Calculated properties

Cu2Ta4O11 in C2/c by r2SCAN → density 8.18 g cm⁻³, formation energy ΔEcp relative to the most competing phases 34 meV/atom, cohesive energy (E_coh) 6.77 eV per atom
PbAs2O6 in P2_1/m by r2SCAN → mean atomic volume 13.2 Å3/atom
Ca4ScGa2AlO10 in P21/c, (010) surface by PBEsol (remark: may be polar) → surface energy γ 1.72 J/m2
CsMg2BiTe in Pnma by HSE06+D3 → mean atomic volume 32.7 Å3/atom
wadeite-type K2Si4O9 by r2SCAN → net magnetic moment μ 0.00 μ_B/atom
KNaCaLu4O8 in P2_1/m by HSE06 → theoretical band gap 5.55 eV
Y2ZnTe4 in Pnma by HSE06 → net magnetic moment μ 0.00 μ_B/atom
Sc3Hf6Co8 in P2/m by r2SCAN → mean atomic volume 16.2 Å3/atom
Pd6Ge2Te in P-62c by HSE06 → theoretical band gap 0.00 eV
MnPd8Cu2 in C2/m by r2SCAN → net magnetic moment μ 0.00 μ_B/atom
BeSnF4 in P3 by r2SCAN+rVV10 → formation enthalpy -2.94 eV per atom
MgCdSiS4 in I-4 by r2SCAN+rVV10 → density 2.94 g cm⁻³, cohesive energy (E_coh) 3.92 eV per atom